Calculated properties

At the HSE06 + one-dimensional multiphonon theory level, a Pb substitutional on Hf (Pb_{Hf}) in baddeleyite-type HfO2 (spin magnetic moments of 0 and 1 μB in charge states 0 and -1, respectively) (remark: one charge is never the lowest (negative U); from an extrapolated curve; such values missed their lab check badly, and real capture can be far faster) shows a direct NMP electron capture cross section, 300 K, charge state 0 of 1.9e-17 cm², a direct NMP electron capture cross section, 150 K, charge state 0 of 1.2e-17 cm², a direct NMP electron capture cross section, 450 K, charge state 0 of 4.3e-17 cm², a C_n (300 K, direct multiphonon capture, defect charge q = 0 before capture) of 1.8e-10 cm³/s and an activation energy of the electron capture cross-section near 300 K, charge state 0 of 0.04 eV.

At the DD-r²SCAN + one-dimensional multiphonon theory with HSE06 coupling level, interstitial Ga in wurtzite GaN (space group P63mc) (net spin 1 μB at charge +2 and 0 μB at charge +1) (remark: one vibration describes it poorly; such values missed their lab check badly, and real capture can be far faster) shows a hole capture cross-section σ_p at 300 K via direct multiphonon emission, defect charge q = +1 before capture of 1.2e-24 cm².

According to HSE06 + one-dimensional multiphonon theory, a Nb interstitial defect (Nb_{i}) in Si (spin magnetic moments of 2 and 1 μB in charge states +1 and 0, respectively) (remark: the carrier changes its orbital on the way; from an extrapolated curve; other routes probably dominate; such values missed their lab check badly, and real capture can be far faster) has a direct NMP electron capture cross section, 300 K, charge state +1 of 9.4e-21 cm², a direct NMP electron capture cross section, 150 K, charge state +1 of 2e-22 cm², a direct NMP electron capture cross section, 450 K, charge state +1 of 1.7e-19 cm², a C_n (300 K, direct multiphonon capture, defect charge q = +1 before capture) of 2e-13 cm³/s, an activation energy of the electron capture cross-section near 300 K, charge state +1 of 0.18 eV and a hole capture cross-section σ_p at 300 K via direct multiphonon emission, defect charge q = 0 before capture of 1.9e-23 cm².

At the DD-r²SCAN + one-dimensional multiphonon theory with HSE06 coupling level, a Pt substitutional on Si (Pt_{Si}) in zinc-blende SiGe (chemically ordered alloy, total spin moment of 1 μ_B in the -1 charge state and 0 μ_B in the -2 charge state) (remark: the same atoms are lower as another defect; the spin is unsure; such values missed their lab check badly, and real capture can be far faster) shows a direct NMP electron capture cross section, 300 K, charge state -1 of 5.7e-17 cm².

At the DD-r²SCAN + one-dimensional multiphonon theory with HSE06 coupling level, a Pt substitutional on Hf (Pt_{Hf}) in ZrHfO4 (space group No. 7) (spin magnetic moments of 0 and 1 μB in charge states 0 and -1, respectively) (remark: the host also self-traps holes; other routes probably dominate; depends on where the coupling is taken; such values missed their lab check badly, and real capture can be far faster) shows a hole capture cross-section σ_p at 300 K via direct multiphonon emission, defect charge q = -1 before capture of 6e-20 cm².

According to HSE06 + one-dimensional multiphonon theory, a H interstitial defect (H_{i}) in beta-Si3N4 (spin-polarized, total moment 1 μB at charge state 0 and 0 μB at charge state -1, not the lowest-energy structure but a metastable one at charge state -1) (remark: one charge is never the lowest (negative U); one vibration describes it poorly; from an extrapolated curve; other routes probably dominate; near or past the s-wave limit, so it only shows fast capture; depends on where the coupling is taken; such values missed their lab check badly, and real capture can be far faster) has a hole capture cross-section σ_p at 300 K via direct multiphonon emission, defect charge q = -1 before capture of 6.8e-15 cm², a hole capture cross-section σ_p at 150 K via direct multiphonon emission, defect charge q = -1 before capture of 1.3e-14 cm², a hole capture cross-section σ_p at 450 K via direct multiphonon emission, defect charge q = -1 before capture of 5.2e-15 cm², a hole capture coefficient C_p at 300 K by direct multiphonon capture, initial charge state -1 of 7.8e-08 cm³/s and a local Arrhenius activation energy of the cross-section for capturing a hole at charge -1, near 300 K of -0.02 eV.

At the HISS + one-dimensional multiphonon theory with HSE06 coupling level, a N interstitial defect (N_{i}) in ZnO (spin magnetic moments of 0 and 1 μB in charge states +3 and +2, respectively) (remark: the same atoms are lower as another defect; one charge is never the lowest (negative U); from an extrapolated curve; other routes probably dominate; such values missed their lab check badly, and real capture can be far faster) shows a direct NMP electron capture cross section, 300 K, charge state +3 of 1.3e-17 cm².

At the DD-r²SCAN + one-dimensional multiphonon theory with HSE06 coupling level, an Y substitutional on La (Y_{La}) in hexagonal La2O3 (spin magnetic moments of 0 and 1 μB in charge states 0 and -1, respectively) (remark: from an extrapolated curve; such values missed their lab check badly, and real capture can be far faster) shows a direct NMP electron capture cross section, 300 K, charge state 0 of 3.4e-15 cm².

According to r²SCAN + one-dimensional multiphonon theory with HSE06 coupling, a Ge substitutional on Zr (Ge_{Zr}) in monoclinic ZrO2 (spin magnetic moments of 1 and 0 μB in charge states -1 and -2, respectively) (remark: one charge is never the lowest (negative U); such values missed their lab check badly, and real capture can be far faster) has a direct NMP electron capture cross section, 300 K, charge state -1 of 1.6e-16 cm².

At the r²SCAN + one-dimensional multiphonon theory with HSE06 coupling level, an O-site vacancy (V_{O}) in ZnGaInO4 (space group No. 10) (cation-ordered structure, O site coordinated by 3 In + 1 Zn, average distance 2.12 Å, total magnetic moment 1 μB for q = +1 and 0 μB for q = 0, metastable configuration for q = 0) (remark: one charge is never the lowest (negative U); one vibration describes it poorly; from an extrapolated curve; depends on where the coupling is taken; such values missed their lab check badly, and real capture can be far faster) shows a hole capture cross-section σ_p at 300 K via direct multiphonon emission, defect charge q = 0 before capture of 1.5e-18 cm².

At the HSE06 + one-dimensional multiphonon theory level, an Ag interstitial defect (Ag_{i}) in α-quartz SiO2 (space group No. 154) (spin magnetic moments of 0 and 1 μB in charge states +1 and 0, respectively) (remark: one charge is never the lowest (negative U); one vibration describes it poorly; from an extrapolated curve; near or past the s-wave limit, so it only shows fast capture; such values missed their lab check badly, and real capture can be far faster) shows a direct NMP electron capture cross section, 300 K, charge state +1 of 8.3e-12 cm², a direct NMP electron capture cross section, 150 K, charge state +1 of 1.5e-11 cm², a direct NMP electron capture cross section, 450 K, charge state +1 of 6.1e-12 cm², a C_n (300 K, direct multiphonon capture, defect charge q = +1 before capture) of 0.00014 cm³/s and an activation energy of the electron capture cross-section near 300 K, charge state +1 of -0.02 eV.

According to HISS + one-dimensional multiphonon theory with HSE06 coupling, a Pt substitutional on Si (Pt_{Si}) in 4H-SiC (h configuration on the Si sublattice, M(q = 0) = 2 μ_B, M(q = -1) = 3 μ_B) (remark: the spin is unsure; from an extrapolated curve; other routes probably dominate; such values missed their lab check badly, and real capture can be far faster) has a hole capture cross-section σ_p at 300 K via direct multiphonon emission, defect charge q = -1 before capture of 1.6e-23 cm².

At the HSE06 + one-dimensional multiphonon theory level, a substitutional Ni atom (Ni_{Ge}) in Ge (spin magnetic moments of 1 and 2 μB in charge states -1 and -2, respectively) (remark: the spin is unsure; from an extrapolated curve; other routes probably dominate; such values missed their lab check badly, and real capture can be far faster) shows a hole capture cross-section σ_p at 300 K via direct multiphonon emission, defect charge q = -2 before capture of 7.8e-19 cm², a hole capture cross-section σ_p at 150 K via direct multiphonon emission, defect charge q = -2 before capture of 9.1e-23 cm², a hole capture cross-section σ_p at 450 K via direct multiphonon emission, defect charge q = -2 before capture of 4.8e-17 cm², a hole capture coefficient C_p at 300 K by direct multiphonon capture, initial charge state -2 of 1.5e-11 cm³/s and a local Arrhenius activation energy of the cross-section for capturing a hole at charge -2, near 300 K of 0.30 eV.

At the DD-r²SCAN + one-dimensional multiphonon theory with HSE06 coupling level, N on O's site in β-Ga2O3 (space group C2/m) (on the O site with 3 Ga neighbours at a mean 1.87 Å, net spin 1 μB at charge +2 and 0 μB at charge +1, in a metastable form at charge +2) (remark: the host also self-traps holes; from an extrapolated curve; the repulsion is overstated; such values missed their lab check badly, and real capture can be far faster) shows a hole capture cross-section σ_p at 300 K via direct multiphonon emission, defect charge q = +1 before capture of 7.9e-20 cm².

At the HISS + one-dimensional multiphonon theory with HSE06 coupling level, an Os substitutional on Al (Os_{Al}) in α-Al2O3 (space group No. 167) (spin-polarized, total moment 1 μB at charge state -4 and 2 μB at charge state -5, not the lowest-energy structure but a metastable one at charge state -4) (remark: one charge is never the lowest (negative U); the same atoms are lower as another defect; an unsure charge correction; the repulsion is overstated; such values missed their lab check badly, and real capture can be far faster) shows a direct NMP electron capture cross section, 300 K, charge state -4 of 3.7e-22 cm².

According to r²SCAN + one-dimensional multiphonon theory with HSE06 coupling, an O-site vacancy (V_{O}) in HfSiO4 (space group No. 141) (spin magnetic moments of 1 and 0 μB in charge states +1 and 0, respectively) (remark: one charge is never the lowest (negative U); other routes probably dominate; such values missed their lab check badly, and real capture can be far faster) has a direct NMP electron capture cross section, 300 K, charge state +1 of 1.8e-23 cm² and a hole capture cross-section σ_p at 300 K via direct multiphonon emission, defect charge q = 0 before capture of 1.1e-20 cm².

At the HSE06 + one-dimensional multiphonon theory level, an Al substitutional on In (Al_{In}) in bixbyite In2O3 (space group No. 206) (In site, CN = 6 (O), d_avg = 2.19 Å, M = 1 μB (q = +1), 0 μB (q = 0), metastable at q = 0) (remark: other routes probably dominate; such values missed their lab check badly, and real capture can be far faster) shows a direct NMP electron capture cross section, 300 K, charge state +1 of 2.5e-18 cm², a direct NMP electron capture cross section, 150 K, charge state +1 of 3.7e-18 cm², a direct NMP electron capture cross section, 450 K, charge state +1 of 1.9e-18 cm², a C_n (300 K, direct multiphonon capture, defect charge q = +1 before capture) of 6.2e-11 cm³/s and an activation energy of the electron capture cross-section near 300 K, charge state +1 of -0.01 eV.